First-principles data

formula, system, functional, remark, neutral N removal energy at frozen geometry [eV]
initially clean Cu(111) surface with N at a coverage of 1.5 × 10¹⁴ cm⁻², "recoil ejection of N from the surface, outermost N atom with 3 N-Cu bonds to the surface, recoil along the outward surface normal, 0.66 nm² cell, 0 K", PBEsol on r2SCAN geometries, the same calculation in r2SCAN missed its lab check on differences between elements' cohesive energies, 4.36